Simulation summary

* Ni3CaB2 [P6/mmm]: r2SCAN meta-GGA density 6.03 g/cm³, energy above competing phases 30 meV/atom, cohesive energy 5.09 eV/atom, states at Fermi level 0.42 per eV per atom